Simulation summary

Sb2Se3 (Pnma), sheet, 1 layer by PBE+D3(BJ) -> ΔH$_f$ -0.13 eV per atom
Ba2HfZrO6 (P4/mmm), Ni substituting for Zr, 1 in 4 by PBEsol -> unit cell dimension a 4.132 Å, unit cell dimension c 8.265 Å, average nearest-neighbor distance at the 6-coordinate dopant site 1.967 Å, volume change per atom -2.858 %
orthorhombic Au$_3$Bi (0 0 1) surface (Pmmn), 12.3 Å thin film by revPBE (remark: doubtful) -> near-Fermi-level density of states (DOS, window half-width ≈ 0.2 eV) 0.369 states/eV per atom
CsCl-type AlNi (1 1 0) surface, 10.1 Å thin film by MACE-MPA-0 (machine-learned potential) -> surface formation energy 1.57 J/m^2
tetragonal BiIO by rev-vdW-DF2 -> unit cell dimension a 4.015 Å, unit cell dimension c 9.203 Å; vs experiment: a = 4.018, c = 9.168 Å (tetragonal)
trigonal SiSn (P3m1) by PBE -> near-Fermi-level density of states (DOS, window half-width ≈ 0.4 eV) 0.156 states/eV per atom
cubic La$_4$NP$_3$ (Pm$\bar{3}$m) by PBE -> bulk modulus 77 GPa
trigonal As$_2$Ga$_2$InSb (P3m1) by SevenNet-0 (machine-learned potential) -> ΔH$_f$ -0.22 eV per atom